formula; space group; case; theory; result
Ge2SO3; Cm; -; r2SCAN+rVV10; "density 4.615 g/cm³; mean distance to the nearest neighbour 1.974 Å; lattice constant a 21.54 Å; lattice constant b 3.030 Å; lattice constant c 5.109 Å; β of the conventional cell 103.4 °"
Al2 S1 Se1 Te1; Cm, monoclinic; -; r2SCAN; "density 3.623 g/cm³; mean distance to the nearest neighbour 2.367 Å; lattice constant a 12.83 Å; lattice constant b 3.925 Å; lattice constant c 5.823 Å; β of the conventional cell 113.9 °"
As2 Mg1 Si1; Cm, monoclinic; -; r2SCAN; "density 3.571 g/cm³; mean distance to the nearest neighbour 2.388 Å; lattice constant a 13.24 Å; lattice constant b 3.947 Å; lattice constant c 7.267 Å; β of the conventional cell 98.00 °"
Cd1 S1 Se2 Zn2; Imm2, orthorhombic; -; r2SCAN; "density 5.091 g/cm³; mean distance to the nearest neighbour 2.441 Å; lattice constant a 4.022 Å; lattice constant b 4.051 Å; lattice constant c 17.34 Å; mean distance from the Cd site to its 4 nearest neighbours 2.586 Å"
CaCu2O4; I41/a; -; r2SCAN; "density 5.023 g/cm³; mean distance to the nearest neighbour 1.912 Å; lattice constant a 5.705 Å; lattice constant c 9.392 Å; mean distance from the Ca site to its 8 nearest neighbours 2.439 Å"
AlMoPt6; P4/mmm; -; r2SCAN; "density 17.86 g/cm³; mean distance to the nearest neighbour 2.761 Å; lattice constant a 3.910 Å; lattice constant c 7.865 Å; mean distance from the Al site to its 12 nearest neighbours 2.779 Å"
Heusler ZrRu2Sn; -; +0.5% biaxial strain in the (001) plane; r2SCAN; "density 10.21 g/cm³; mean distance to the nearest neighbour 2.792 Å; shortest distance from Zr to its first shell of neighbours 2.792 Å; longest distance from Zr to its first shell of neighbours 2.792 Å; strain normal to the (001) plane -0.355 %"
TiPdRhGa; I-4m2; -; r2SCAN; "density 9.442 g/cm³; mean distance to the nearest neighbour 2.692 Å; lattice constant a 3.984 Å; lattice constant c 7.245 Å; mean distance from the Pd site to its 12 nearest neighbours 2.734 Å"
Cd1 Mg2 Se2 Te1; Cmc2_1, orthorhombic; -; r2SCAN; "density 4.227 g/cm³; mean distance to the nearest neighbour 2.629 Å; lattice constant a 13.13 Å; lattice constant b 7.532 Å; lattice constant c 7.093 Å; mean distance from the Mg site to its 4 nearest neighbours 2.633 Å"
C2 Si3; Imm2, orthorhombic; -; r2SCAN; "density 3.033 g/cm³; mean distance to the nearest neighbour 1.937 Å; lattice constant a 2.968 Å; lattice constant b 3.087 Å; lattice constant c 25.88 Å; mean distance from the C site to its 4 nearest neighbours 1.843 Å"
Nb1 Sb1 Ti1; I4/mmm, tetragonal; -; r2SCAN; "density 7.445 g/cm³; mean distance to the nearest neighbour 2.809 Å; lattice constant a 4.032 Å; lattice constant c 14.41 Å; mean distance from the Nb site to its 12 nearest neighbours 2.944 Å"
Ti3AsN; P63/mmc; -; r2SCAN; "density 5.620 g/cm³; mean distance to the nearest neighbour 2.201 Å; lattice constant a 5.615 Å; lattice constant c 5.032 Å; mean distance from the As site to its 12 nearest neighbours 2.901 Å"
Ca4MgCdPd4; C2/m; -; r2SCAN; "density 5.305 g/cm³; mean distance to the nearest neighbour 2.823 Å; lattice constant a 7.349 Å; lattice constant b 8.724 Å; lattice constant c 7.357 Å; β of the conventional cell 106.4 °"
C2 Ti1 W2; Immm, orthorhombic; -; r2SCAN; "density 12.44 g/cm³; mean distance to the nearest neighbour 2.108 Å; lattice constant a 3.016 Å; lattice constant b 4.284 Å; lattice constant c 9.080 Å; mean distance from the W site to its 4 nearest neighbours 2.124 Å"
CsAlSi; P63/mmc; -; r2SCAN; "density 3.179 g/cm³; mean distance to the nearest neighbour 2.965 Å; lattice constant a 4.257 Å; lattice constant c 12.51 Å; mean distance from the Cs site to its 12 nearest neighbours 3.978 Å"
inverse perovskite La3InO; -; +0.75% uniaxial strain along [110]; r2SCAN; "density 6.887 g/cm³; mean distance to the nearest neighbour 2.753 Å; shortest distance from In to its first shell of neighbours 3.588 Å; longest distance from In to its first shell of neighbours 3.623 Å; mean transverse strain -0.198 %"